Computed values

Sc5RbTe8 [C2/m]
functional: DFT (r2SCAN)
calculated band gap: 0.7 eV

Ni2FePt2Si2 [C2/m]
functional: r2SCAN+rVV10
calculated band gap: 0.0 eV

Al4GaLa2Si [Amm2]
functional: hybrid DFT (HSE06)
calculated band gap: 0.0 eV

SnPb6GeSe8 [Cm]
functional: PBE0-1/3
calculated band gap: 1.4 eV

RuPtP, (110) film, about 8 Å thick, with Au for the outermost Pt
functional: HISS+SOC
calculated band gap: 0.0 eV

Ti2PtNiAl2 [P-6m2], (11-20) surface, 4.3 Å film
functional: hybrid DFT (HSE06)
calculated band gap: 0.0 eV

CuMgP(10-10) surface [P63mc], film thickness 6.8 Å
functional: sX-LDA
calculated band gap: 0.5 eV

Cr2ReO6 [P42/mnm]
functional: HISS
calculated band gap: 2.2 eV